Calculated properties

formula & space group & system & functional & remark & result \\
\hline
a single Ir adatom at a close-packed step of Ni(100) & - & - & transition-state theory on RPBE & the same calculation in r2SCAN+rVV10 missed its lab check on barriers; the adatom is metastable, as it's lower once it enters or rearranges the surface & k$_{terrace}$ per path for hopping (T = 25 °C) 1.8e-07 s⁻¹; k$_{terrace}$ per path for hopping (T = 100 °C) 0.0013 s⁻¹; k$_{terrace}$ per path for hopping (T = 250 °C) 31 s⁻¹; k$_{terrace}$ per path for hopping (T = 400 °C) 8200 s⁻¹ \\
single Ru adatom at a close-packed step on the V(110) surface & - & - & r2SCAN+rVV10 & this method missed its lab check on barriers; the program warned about an electronic state & E$_a$ for hopping along the step foot 0.442 eV \\
gallium nitride (GaN) & - & boron–calcium complex (B$_{\mathrm{Ga}}$–Ca$_{\mathrm{Ga}}$), spin magnetic moments of 1 and 0 μB in charge states 0 and -1, respectively & HISS & this method missed its lab check & (-/0) CTL above the VBM 1.53 eV; (-/0) CTL below the CBM 2.52 eV \\
hydroxylated (111) face of MgO with bromine in place of 3.3 of the original 13.1 bridge-bonded OH groups per square nanometer & - & 0.92 nm^2 surface supercell & r2SCAN+rVV10 & from a provisional projection & mean ICOHP for Br-Mg pairs where the added Br binds to 3 Mg -0.94 eV; ICOBI bond index of the Br–Mg bonds, averaged over added Br with Mg coordination number 3 0.13 \\
gaseous CoCl2(SMe2) & - & name: dichloro(dimethyl sulfide)cobalt & binary-encounter-Bethe (BEB) theory on G0W0 levels//ωB97X-D3(BJ) & not checked against measurements & Maxwellian-averaged ionization rate coefficient at an electron temperature of 2 eV 4.3e-16 m³/s; Maxwellian-averaged ionization rate coefficient at an electron temperature of 3 eV 3.7e-15 m³/s; Maxwellian-averaged ionization rate coefficient at an electron temperature of 5 eV 2.5e-14 m³/s; Maxwellian-averaged ionization rate coefficient at an electron temperature of 10 eV 1.3e-13 m³/s \\
CF3CCHC(CF2)O adsorbed on Al/Cu-terminated θ-CuAl2(101) & - & - & r2SCAN+rVV10//rev-vdW-DF2 & the same calculation in rev-vdW-DF2 missed its lab check & formation energy w.r.t. H$_2$O(g) + CH$_4$(g) + HF(g) + H$_2$(g) 8.66 eV \\
polar orthorhombic hafnium oxide & Pca2$_1$, orthorhombic & yttrium-on-hafnium substitution, charge 0, spin 1/2, about C1 symmetry, nucleus: Y with 7 O at 2.15 to 2.43 Å, part of the defect, 4.67 Å from the atom with the most spin & DD-PBE0 on HSE06 geometries & a lower, rearranged state exists; the defect's images may have set the spin's place; the electron may be partly the host's own & local spin population from Voronoi analysis 0.004 electrons \\
aqueous cleavage of the Si-O bond of Si(NH2)(OH)2-OSiH3 (a cluster model of silicon oxynitride) by HO2⁻ (keeping its O-O bond) & - & 1 M etchant, 3 more waters treated explicitly, associative channel & ωB97M-V/SMD//B3LYP-D4 & this method missed its lab check & relative Gibbs energy of intermediate 3 (adduct, 25 °C, separated reactants = 0) -2.9 kJ mol⁻¹; G(TS4) − G(separated reactants) for Si-O cleavage at 25 °C 33.6 kJ mol⁻¹; product-complex free energy at 25 °C, referenced to the free reactants -24.1 kJ mol⁻¹ \\
fluorite calcium fluoride & - & oxygen diffusing interstitially, path: the lowest for long-range travel, charge 0 & DFT-r2SCAN & a rival form or path lies close; not checked against measurements & minimum eigenvalue of ΔP$_{ij}$ = P$_{ij}$(saddle) − ⟨P$_{ij}$(ground state)⟩, averaged over orientations, P being the elastic dipole tensor (positive for expansion) 0.8 eV; intermediate principal value of the saddle-point elastic dipole tensor relative to the orientation-averaged ground state (positive = expansive) 4.3 eV; highest principal value of the activation elastic dipole tensor (saddle point minus orientation-averaged ground state, positive for expansion) 5.3 eV \\
2H-WS$_2$ (P63/mmc) containing 2.3×10²¹ cm⁻³ substitutional I_S defects (6.25% of S sites) & - & neutral dopants periodically arranged in the layered bulk, cell fixed to the undoped r2SCAN+rVV10 one, spin-orbit interaction omitted & TASK on r2SCAN+rVV10 geometries & not checked against measurements & E$_V$(doped) − E$_V$(undoped) with the host cores aligned 0.000 eV; valence-band-edge spectral weight after doping 94 %; I share of the VB edge 0.4 %; ΔE$_C$ on doping (host-core aligned) -0.281 eV; conduction-band-edge spectral weight after doping 82 %; I contribution to the conduction band minimum 6.1 % \\
palladium (Pd) & Fm$\bar{3}$m, cubic & vacancy-trapped argon, p(Ar) = 1 bar, vacancies in thermal equilibrium, compound formation neglected & r2SCAN+rVV10 on rescaled r2SCAN geometries & not checked against measurements; run without spin, though r2SCAN would give the crystal moments & base-10 logarithm of the solid solubility of argon at 100 °C in atoms per matrix atom -68.3; base-10 logarithm of the solid solubility of argon at 400 °C in atoms per matrix atom -40.8; base-10 logarithm of the solid solubility of argon at 800 °C in atoms per matrix atom -28.0 \\
third transition state in the aqueous cleavage of the Si-O bond of Si(OSiH3)(OH)F-OSiH3 (a cluster model of SiO2) by HF with HCl & - & 3 further explicit waters, etchant at 1 mol/L, its parts already together, associative path; at this point: Si-O breaks & B3LYP-D4/C-PCM & - & Si–O_LG distance (LG: leaving group) 2.234 Å; absolute value of the imaginary frequency 135 cm^-1 \\